Computed values

| compound | symmetry | system | method | result |
|---|---|---|---|---|
| BaSr4Ca8 | C2/m | (110) surface, 15.5 Å film | DFT (r2SCAN) | density of states within about 0.2 eV of the Fermi level 1.253 states/eV per atom |
| ZnCu₂GeS₂Te₂ | Fmm2, No. 42 | - | r²SCAN+D3(BJ) | density of states within about 0.4 eV of the Fermi level 0.109 states/eV per atom |